| Formula | Symmetry | Method | Result |
|---|---|---|---|
| Eu₂(C₂O₄)(HPO₃)₂·4H₂O | No. 2 | r²SCAN | average electron effective mass 18.00 m_e |
| C15H11F2NO | P-1 | r2SCAN+rVV10 | hole effective mass at 13° from the b axis 6.6 m_e; effective hole mass along a direction tilted 13° from the c axis 18 m_e; m_h* (4° from a*) 34 m_e |
| CaFe(NO)(CN)5·4H2O | P-1 | r2SCAN+rVV10 | second-order elastic constant C44 9.6 GPa; second-order elastic constant C55 6.2 GPa; second-order elastic constant C66 16.3 GPa; second-order elastic constant C14 -0.8 GPa; second-order elastic constant C15 -0.9 GPa; second-order elastic constant C16 2.9 GPa |
| PdSbO4 | I41md | r²SCAN | mean Bader charge on palladium atoms 1.39 e; mean Bader charge on antimony atoms 3.06 e; mean Bader charge on oxygen atoms -1.11 e |